Simulation summary

r2SCAN+rVV10 run on vacuum-separated ZrO₂ (001) slab containing 6 cation planes and constructed from the non-centrosymmetric orthorhombic structure (space group Pca2_1), polar axis [001], (1×2) surface cell of 53 Å² with 2 × (OH⁻ adsorbed on the P+ surface, H⁺ on the P− surface) and 1 Ba_Zr + 1 V_O, dopants at the slab center (remark: not checked against measurements) finished: mean bond-vector displacement upon doping in cation plane 1, counted from the positive polarization face = 0.06 angstrom, mean bond-vector displacement upon doping in cation plane 2, counted from the positive polarization face = 0.07 angstrom, mean bond-vector displacement upon doping in cation plane 3, counted from the positive polarization face = 0.29 angstrom, mean bond-vector displacement upon doping in cation plane 4, counted from the positive polarization face = 0.51 angstrom, mean bond-vector displacement upon doping in cation plane 5, counted from the positive polarization face = 0.40 angstrom, mean bond-vector displacement upon doping in cation plane 6, counted from the positive polarization face = 0.28 angstrom
ωB97M-V/SMD//B3LYP-D4 run on H₃PO₄ attack on Si(OH)₃-OH in water with cleavage of the Si-O bond, 2 additional explicit H₂O, etchant at 1 mol L⁻¹, associative reaction path (remark: this method missed its lab check; the change with temperature is unreliable) finished: Gibbs free energy barrier at 80 °C (largest rise from the reactants or any preceding minimum) = 66.7 kJ mol⁻¹, log10(k_Eyring/s⁻¹) per bond at 80 °C with 1 mol/L etchant = 3.0, Gibbs free energy barrier at 160 °C (largest rise from the reactants or any preceding minimum) = 83.4 kJ mol⁻¹, log10(k_Eyring/s⁻¹) per bond at 160 °C with 1 mol/L etchant = 2.9
r2SCAN+rVV10 run on bare TiN (100) substrate, Cl atom (bonded to Mo) of intact adsorbed MoOCl4, θ = 0.86 nm⁻² (remark: partly dissociated, with a bond stretched by over 18%; may be in another magnetic state) finished: chlorine–molybdenum bond length = 2.33 angstrom, z − z(top heavy atom of the adsorbate-free surface) = 4.6 angstrom
r2SCAN on HSE06 geometries run on AlN, Sc atom occupying an Al lattice site paired with a Be atom occupying an Al lattice site, charge 0, spin 1/2, about C1 symmetry, nucleus: N with 4 Al at 1.89 to 1.90 Å, 2.87 Å from the atom with the most spin finished: CQ(¹⁴N) = 0.20 MHz, spin-up minus spin-down electron count in the atom's Voronoi cell = 0.050 electrons
r2SCAN+rVV10 run on single Ar atom on suspended graphene containing a Stone–Wales defect, at the penetration transition state (remark: bonds of the sheet break open) finished: distance from the centre plane of the sheet = 0.16 angstrom, lateral dist. to defect center = 2.13 angstrom, AIM atomic charge q(Ar) = 0.18 e, distance from the guest Ar to the nearest C atom in the sheet = 1.72 angstrom, guest-induced pore widening (mean lateral shift of the nearest atoms away from the guest) = 0.55 angstrom, maximum displacement of the membrane atoms = 1.82 angstrom
r2SCAN+rVV10 run on organosilicate glass (SiCOH) with one methyl group to three Si (modelled as Si30C10O55H30), reaction Si-O + HBr → Si-Br + H-O of one molecule with one Si-O bond, at one 1.62 Å bond picked as typical, with the attacked Si bonded to 4 O, and the leaving O to 2 Si at an angle of 137° to the bond, in the product (remark: the glass is a bond-switching model; the attacked bond doesn't fully break) finished: Bader charge on the attacked Si atom = 3.15 e, Bader charge q(O) of the leaving atom = -1.54 e, Bader charge of the molecule-derived Br = -0.68 e, transferred-H Bader charge = 0.67 e
r2SCAN ΔSCF run on a-InZnO (In:Zn = 2:1), random atom, undefected (remark: not checked against measurements; a learned potential made the glass) finished: mean shift in In 3d core-electron binding energy (ΔCEBE) across 16 sites, measured from the indium average in the defect-free film = -0.06 eV, In 3d core-level binding energy shift relative to the In average in the defect-free film (minimum over 16 sites) = -0.41 eV, maximum ΔEB(In 3d) over 16 sites, referenced to the mean for In in the defect-free film = 0.58 eV, 1σ spread of the In 3d core-level binding-energy shift over 16 sites = 0.27 eV, average In 3d binding energy shift of the 3 In atoms coordinated by 5 O, with respect to the In average in the defect-free film = 0.11 eV, average In 3d binding energy shift of the 12 In atoms coordinated by 6 O, with respect to the In average in the defect-free film = -0.15 eV
harmonic transition-state theory on r2SCAN+rVV10//rev-vdW-DF2 run on the reaction Ru(acac)2(CO)2* → Ru(acac)2(CO)* + CO* on Ru(10-15) precovered with 5.9 Si per nm², 1.69 nm² cell, acac: acetylacetonate (remark: the same calculation in rev-vdW-DF2 missed its lab check on clean surfaces' barriers; may be too fast, as any rise to the separated fragments isn't counted) finished: log10 of the rate constant of the forward reaction in s⁻¹ at 200 °C = 12.5, log10 of the rate constant of the forward reaction in s⁻¹ at 300 °C = 12.5, log10 of the rate constant of the forward reaction in s⁻¹ at 400 °C = 12.5, log10 of the reactive sticking probability at 300 °C = 0.0